DFT results

## BaSrBi4O12 (P2/m)
HSE06@PBE results
calculated energy gap: 2.51 eV

## diphosphorus trisulfide (Pnma), fixed P2Se3 cell
HSE06@PBE results
calculated lowest direct band-gap energy E_dir: 1.367 eV

## ZnGePAs (I212121), under uniaxial strain of +2% in the [010] direction
SevenNet-l3i5 (machine-learned potential) results
strain energy per atom: 1.419 meV/atom
uniaxial stress (tension positive): 1.059 GPa

## LiPZr2O6 (P4/mmm)
mBJ results
remark: doubtful
orientationally averaged effective hole mass (harmonic average): 2.156 m_0

## Ba2LaCu2TlO7 (Pmm2)
DFT (r2SCAN) results
atomic volume: 14.9 A^3/atom

## NbSi4C3Ge2 (P3m1)
rVV10 results
crystal density: 4.372 g/cm³
average nearest-neighbor distance: 2.103 Å
a-axis length: 3.062 Å
lattice constant c: 18.08 Å
mean first-shell distance ⟨R⟩ for the Nb site: 2.136 Å

## gallium monoselenide, nanosheet, +1.5% uniaxial strain along the shortest lattice vector, other dimensions fixed
DFT-PBEsol results
lowest optical-branch frequency at the BZ center (negative for an imaginary mode): 53.21 1/cm

## Cs2BaSnBr5Cl (Amm2)
HSE06@PBE results
calculated lowest direct band-gap energy E_dir: 2.556 eV

## In2AlAs2Sb (P3m1)
revPBE+D3(BJ) results
ΔE_f: -0.09 eV per atom

## GeTiO4 (Cmmm)
PBEsol+U results
atomic volume: 10.2 A^3/atom

## Cd3HgSe2Te2 (Pmm2)
PBE+D3 results
calculated lowest direct band-gap energy E_dir: 0.204 eV

## PbSi5N8 (Pm)
PET-OMat-S (machine-learned potential) results
G_VRH: 90.74 GPa
Young's modulus E in the Hill approximation: 226.3 GPa
ν_VRH: 0.247
aggregate compressional wave velocity V_P: 7.585 km s⁻¹
v_t (polycrystal): 4.396 km s⁻¹
Debye temperature from elastic wave velocities: 641.5 K